Task: estimate the r2SCAN result for tetragonal Hf₂Ti₂Pd (space group I4/mmm, #139).
Answer: bulk modulus 125 GPa